Simulation summary

wurtzite AlN, Sb_N defect, charge +3, spin 3/2, about C3v symmetry, nucleus: Al with 3 N at 1.82 to 1.83 Å and 1 Sb at 2.55 Å, 2.55 Å from the atom with the most spin, mean of 3 alike / PBEsol on HSE06 geometries (remark: the ground state is unsure) / ²⁷Al quadrupolar coupling constant: 20.7 MHz / spin-up minus spin-down electron count in the atom's Voronoi cell: 0.116 electrons
Mo(CH2CHCHCH2)3 adsorbed on Mo(110) with a precoverage of 9.1 NH nm⁻², in-plane cell area 1.75 nm² / optB88-vdW//rev-vdW-DF2 (remark: the same calculation in rev-vdW-DF2 missed its lab check on clean surfaces; an adsorbed state may be short-lived; the layer has a lower arrangement that the search missed) / Ead (negative = bound): -1.40 eV
MoSi2 in I4/mmm, Hf on Si's site, rich limits set by the pure elements or spontaneous vacancies, ignoring other compounds / r2SCAN meta-GGA (remark: not checked against measurements; may not be converged with the cell's size) / heat of solution of bulk hafnium at the Mo-rich limit: 0.99 eV / heat of solution of bulk hafnium at the Si-rich limit: 1.69 eV
diamond cubic Si in Fd-3m, Ge_Si–Au_Si complex, total spin moment of 3 μB in the 0 charge state and 2 μB in the -1 charge state, with a metastable structure in the -1 charge state / HSE06 + one-dimensional multiphonon theory (remark: the spin is unsure; the pair isn't bound at some charges; from an extrapolated curve; other routes probably dominate; such values missed their lab check badly, and real capture can be far faster) / direct multiphonon hole capture cross-section at 450 K, charge state -1: 1.3e-19 cm² / hole trapping coefficient at 300 K via direct multiphonon emission, trap charge state -1 prior to capture: 1.3e-14 cm³/s / apparent activation energy Eσ for hole capture at charge -1, from the cross-section near 300 K: 0.35 eV
ferroelectric orthorhombic HfO2, Si_Hf–C_O complex, charge +1, spin 1/2, on the O site with 4 Hf at a mean 2.18 Å, about C1 symmetry, nucleus: Hf with 7 O at 2.03 to 2.27 Å, 3.47 Å from the atom with the most spin / DD-PBE0 on HSE06 geometries (remark: the electron may be partly the host's own; the isotropic part lacks core polarization) / A_iso(¹⁷⁷Hf): 15.0 MHz / axial part (A∥ − A_iso)/2 of the ¹⁷⁷Hf hyperfine tensor: 1.17 MHz
gaseous GaMe2Et, name: ethyldimethylgallium / G0W0@ωB97X-D3(BJ)//ωB97X-D3(BJ) / BE of occupied level 1 (levels counted from the highest, degeneracies grouped): 9.3 eV
amorphous SiO_x (x = 1.75) in a supercell of composition Si40O70, reaction Si-O + HCl → Si-Cl + H-O of one molecule with one Si-O bond, at one 1.65 Å bond picked for a low transition state, with the attacked Si bonded to 3 O and 1 Si, and the leaving O to 2 Si at an angle of 146° to the bond, in the product / r2SCAN+rVV10 (remark: the glass is a bond-switching model) / d(Si–O) between the attacked and leaving atoms: 3.17 angstrom / Si(attacked)–Cl(molecule) distance: 2.12 angstrom / distance between the Cl of the molecule and the transferred H: 2.04 angstrom / distance of the transferred hydrogen atom from the leaving oxygen atom: 0.97 angstrom
Cp adsorbed on Al/Cu-terminated η2-CuAl(001) (axes b < c < a) / RPBE//rev-vdW-DF2 (remark: the same calculation in rev-vdW-DF2 missed its lab check) / ΔEf [CH4(g)/H2(g) reference]: 6.16 eV
oxidation of the Si–Si bond in the silicon cluster model SiH(SiH3)2-SiH3 by HO2⁻ in aqueous solution, +4 explicit H₂O, c(etchant) = 1 mol/L, stepwise oxidation, alternative to the most favorable path found / ωB97M-V/C-PCM//B3LYP-D4 (remark: this method missed its lab check) / Gibbs free energy barrier at 25 °C (largest rise from the reactants or any preceding minimum): 48.5 kJ/mol
amorphous SiO2 surface with a free OH density of 1.4 nm⁻², one impact of a neutral 25 eV O atom, incident along the normal, aimed at a point 0.1 Å from the highest Si atom, on a line that passes 1.28 Å from O at the top and 1.96 Å from H 0.1 Å above the top, slab at 0 K / PBEsol molecular dynamics (remark: not checked against measurements; one trajectory, not a mean; a learned potential made the glass) / max. O depth relative to the highest host atom (positive below, negative above): -0.13 angstrom / largest recoil energy over all atoms of the slab: 14.30 eV
Ge–O scission by OH⁻(aq) in the Ge(OH)3-OSiH3 cluster representing the oxide of SiGe, microsolvated by 2 extra waters, 1 mol/L etchant, associative route / r2SCAN-D4/SMD//B3LYP-D4 (remark: this method missed its lab check; the change with temperature is unreliable) / log10 of the per-bond transition state theory rate in s⁻¹ at 80 °C in 1 M etchant: 8.3
•N≡Al2Ga dangling bond with an added F, near the interface of SiO2 on polar-face Al0.25Ga0.75N, depth 1.0 Å in the Al0.25Ga0.75N, N-polar (000-1) face against SiO2, interface 2 / r2SCAN meta-GGA (remark: one site in one model; the site was built around H, so may be tight; a lower structure may be missing; not checked against measurements) / binding energy of F relative to a free F atom (positive if bound), charge state 0 before and after binding: 2.01 eV / binding energy relative to an isolated F atom (positive if bound) with the Fermi level at the valence band maximum of Al0.25Ga0.75N: 2.01 eV
hydroxyl-covered hexagonal La2O3(0001) bearing 10.0 OH groups per square nanometer, Cl atom (bonded to Hf, and to La of the surface) of intact adsorbed HfCl4, at a coverage of 0.83/nm² / r2SCAN ΔSCF on r2SCAN+rVV10 geometries (remark: not checked against measurements; one of several forms of this termination; the surface is metastable, as it has a lower form; a bond of the surface opens; a little less sure, as it converged slowly) / Cl 2p3/2 binding energy minus that of Cl bonded to Hf in gaseous HfCl4: -3.73 eV / final-state contribution to the Cl 2p3/2 core-level shift relative to Cl bonded to Hf in gas-phase HfCl4: -1.18 eV
OSG (SiCOH) with a Si-CH2-Si to Si-O-Si ratio of 1:3 (Si32C16O48H32 cell), reaction Si-O + H2S → Si-SH + H-O of one molecule with one Si-O bond, at the saddle point for cleaving one typical 1.62 Å bond of a 133° Si–O–Si bridge, attacked Si center with 3 O and 1 C ligands, leaving O linked to 2 Si / r2SCAN+rVV10 (remark: the glass is a bond-switching model; the attacked bond doesn't fully break) / partial charge of the attacked silicon from Bader analysis: 3.00 e / Bader charge q(O) of the leaving atom: -1.49 e / Bader effective charge of the S atom originating from the molecule: -0.59 e / q_Bader(transferred H): 0.64 e
aqueous conversion of [Cu(C2H4NO2)(H2O)] (T-shaped, singlet, ligand bound by 1 O on N and 1 carbonyl O, protonated at amide N) to [Cu(C2H4NO2)(H2O)2] (T-shaped, singlet, ligand bound by 1 amide N, protonated at O on N), balanced by liquid water; ligand, in any protonation state: acetohydroxamate / ωB97M-V/SMD//B3LYP-D4 with 12 explicit outer waters and a learned potential's vibrations (remark: not checked against measurements; unsure by about 10 kJ/mol) / Gibbs energy change under standard-state conditions at 25 °C: 8.0 kJ/mol
nickel adatom on palladium (100) / transition-state theory on PBEsol (remark: the same calculation in r2SCAN+rVV10 missed its lab check on barriers; the prefactor is assumed, and may be tenfold off) / exchange frequency per pathway with a surface atom at 25 °C: 11 s⁻¹ / exchange frequency per pathway with a surface atom at 100 °C: 2300 s⁻¹ / exchange frequency per pathway with a surface atom at 250 °C: 1e+06 s⁻¹ / exchange frequency per pathway with a surface atom at 400 °C: 2.9e+07 s⁻¹
Ir(100) with one top-layer Ir atom replaced by Sc / r2SCAN+rVV10 on rescaled rev-vdW-DF2 geometries (remark: the same calculation in rev-vdW-DF2 missed its lab check on pure metals; the real surface reconstructs, unlike this one) / substitution energy of Sc for Ir relative to bulk Sc and bulk Ir: -3.21 eV / impurity segregation energy, E(this site) − E(same site type 3.8 Å deep): -1.13 eV
elementary step *CO → *C + *O on Rh(211) in the presence of 9.4 preadsorbed CO per nm², in-plane cell area 1.07 nm² / RPBE//rev-vdW-DF2 (remark: not checked against measurements) / reaction energy E_rxn, non-interacting separate adsorbates: 1.27 eV
hydroxylated bixbyite In2O3(111), with 3.4 bridging OH per nm², surface In atom (bonded to 5 O, and to O of the adsorbate; 1.7 Å below the adsorbate-free surface's top heavy atom; one of 2 alike) beside reacted acetic acid (split into C2H3O2 (on In) and H (on O)), coverage 0.56 per nm² / r2SCAN ΔSCF on r2SCAN+rVV10 geometries (remark: its calibration, in a metal, may not carry over; other products may be lower) / In 3d5/2 binding energy (referenced to the vacuum level of the adsorbate-free surface, calibrated to one measured line): 448.59 eV
As2Se3 in the amorphous state, reaction As-Se + H2 → As-H + H-Se of one molecule with one As-Se bond, one typical bond, r = 2.42 Å, θ(As–Se–As) = 91°, nearest neighbors of attacked As: 3 Se, of leaving Se: 2 As / rev-vdW-DF2 on r2SCAN+rVV10 geometries (remark: not checked against measurements; a learned potential made the glass) / insertion energy of the intact molecule from the gas phase to a site beside the bond in the empty glass: 0.09 eV
Ga substituting for Si near the SiO2/GaN interfaces on both polar faces, amorphous SiO2 on GaN(000-1) (N face), interface no. 2, 2.0 Å from the interface into the SiO2, nearest neighbours 1 N + 3 O / TASK (remark: one site in one model; involves a charge at which the stack's own anions bond to each other; the same calculation in HSE06 missed its lab check) / U_eff (q = 0): 1.20 eV
zinc-blende InP, In_P defect, charge +1, spin 3/2, about Td symmetry, nucleus: P with 4 In at 2.54 to 2.56 Å, 4.24 Å from the atom with the most spin, mean of 12 alike / HSE06 hybrid DFT / spin-up minus spin-down electron count in the atom's Voronoi cell: 0.063 electrons / s contribution to the site's PAW-sphere spin magnetisation: 0.004 electrons / spin-up minus spin-down p occupation in the atom's PAW sphere: 0.033 electrons / d-orbital spin population in the atom's PAW sphere: 0.001 electrons
Ge at the coincidence interface of Mo(110) with N-terminated TiN(111), substituting on the most open Mo site, one solute atom per 0.98 nm², matched at 14:13 surface cells, rotated by 0.8°, TiN strained by 0.2% and -2.7% / r2SCAN meta-GGA (remark: not checked against measurements; an idealized interface, with no sites tried inside the TiN) / impurity segregation energy with respect to the substitutional position in bulk Mo (negative = attractive): -0.25 eV
amorphous multicomponent oxide with In, Ga and Zn cations in a mole ratio of 3:1:1, O atom (bonded to 3 In and 1 Zn; to 2 In and 2 Zn without the defect; 2.54 Å from the defect) at an O vacancy (charge +2; the missing O was bonded to 4 In; nearest metals In at 2.2 Å, In at 2.4 Å, In at 2.5 Å, In at 2.8 Å and Zn at 3.3 Å) / HSE06 on r2SCAN geometries (remark: such values missed their lab check; a learned potential made the glass; includes a lasting rearrangement of the glass; the sign means little, as η is near 1) / ¹⁷O quadrupolar coupling constant C_Q: 1.58 MHz
gas-phase reaction of IrH(CO)3 with CH4 giving the oxidative-addition product IrH2(CH3)(CO)3 / transition-state theory with Eckart tunneling on ωB97M-V//ωB97X-D3(BJ) (remark: this method missed its lab check on rates; may be far slower at low pressure) / log10 of the high-pressure-limit rate constant (cm³ molecule⁻¹ s⁻¹) at 100 °C: -25.8 / log10 of the high-pressure-limit rate constant (cm³ molecule⁻¹ s⁻¹) at 200 °C: -23.1 / log10 of the high-pressure-limit rate constant (cm³ molecule⁻¹ s⁻¹) at 300 °C: -21.3 / log10 of the high-pressure-limit rate constant (cm³ molecule⁻¹ s⁻¹) at 400 °C: -20.0
Si0.5Ge0.5(100) with Si–OH and Ge–H on every dimer, alternating sides along the dimer row, surface Si atom (bonded to H, Si and 2 Ge; 1.6 Å below the adsorbate-free surface's top heavy atom) beside reacted SiHCl3 (split into Cl3HOSi (with OH from the slab, with no bond to the surface) and H (on Si)), at a coverage of 0.82/nm² / r2SCAN ΔSCF on r2SCAN+rVV10 geometries (remark: its lab check passed, but had no case like this; one random arrangement of the alloy; other products may be lower) / Si 2p3/2 binding energy (referenced to the vacuum level of the adsorbate-free surface, calibrated to one measured line): 103.78 eV / Si 2p3/2 relative binding energy (substrate line set to zero): 0.15 eV / initial-state contribution to the Si 2p3/2 core-level shift relative to the substrate peak: -0.09 eV / final-state relaxation term in BE(Si 2p3/2) − BE(substrate Si 2p3/2): 0.24 eV
amorphous In-Ga-Zn oxide (In:Ga:Zn = 5:1:6), Ga atom (neighbours O at 1.81, 1.89 and 1.89 Å; H at 1.62 Å; nearest metal In at 3.04 Å; 1.62 Å from the defect) at an O vacancy holding one H (charge 0; as H on metal; the missing O was bonded to 1 In, 1 Ga and 1 Zn; nearest metals Ga at 2.0 Å, In at 2.1 Å, Zn at 2.5 Å, Zn at 3.3 Å and Zn at 3.7 Å) / HSE06 on r2SCAN geometries (remark: not checked against measurements; a learned potential made the glass; it may ionize in a larger cell; this method's Ga and In couplings were 30 to 70% too small in two measured radicals; the isotropic part lacks core polarization; this form is never the stable one in HSE06) / ⁶⁹Ga isotropic hyperfine coupling constant: 172 MHz / principal ⁶⁹Ga hyperfine coupling constant of smallest magnitude: 158 MHz / principal value of A(⁶⁹Ga) with the second-largest magnitude: 160 MHz / largest-magnitude ⁶⁹Ga A-tensor principal component: 196 MHz
bare GaN (10-10) substrate, As atom (bonded to 3 H, and to Ga of the surface) of intact adsorbed AsH3, at a coverage of 1.01/nm² / r2SCAN on r2SCAN+rVV10 geometries / ground-state Bader charge of As: 0.71 e / final-state Bader charge of As, including the core-hole charge: 0.48 e / change in adsorbate Bader electron population from the ground state to the core-hole state (overestimates electron transfer): 0.32
interstitial H in amorphous In-Sn oxide (In:Sn = 5:1), mean over sites, Fermi level at the conduction band minimum, against ½H2 / HSE06 hybrid DFT (remark: a learned potential made the glass; not checked against measurements) / formation energy in charge state +1: -1.34 eV / ΔEf for q = -1, considering only hydridic H for q = -1: 1.63 eV
a-InZnO (In:Zn = 2:1), O atom (bonded to 1 In and 3 Zn at 1.94 to 2.24 Å), defect-free, melt-quenched sample 4 / r2SCAN with semicore states (remark: such values missed their lab check; a learned potential made the glass; the sign means little, as η is near 1) / ¹⁷O quadrupolar coupling constant C_Q: -2.29 MHz
gaseous OMCTS, name: octamethylcyclotetrasiloxane / G0W0@ωB97X-D3(BJ)//ωB97X-D3(BJ) (remark: not checked against measurements) / BE of occupied level 19 (levels counted from the highest, degeneracies grouped): 22.1 eV / BE of occupied level 20 (levels counted from the highest, degeneracies grouped): 22.7 eV / BE of occupied level 21 (levels counted from the highest, degeneracies grouped): 29.5 eV / BE of occupied level 22 (levels counted from the highest, degeneracies grouped): 30.2 eV / BE of occupied level 23 (levels counted from the highest, degeneracies grouped): 30.9 eV
gas-phase protolysis SiH(N(CH3)2)3 + CH3SH → Si(N(CH3)2)3(SCH3) + H2 / ωB97X-D3(BJ) / molar reaction entropy ΔrS at T = 298 K and p = 1 bar: -52.5 J/(mol K) / zero-point energy correction to the reaction enthalpy: -10.5 kJ/mol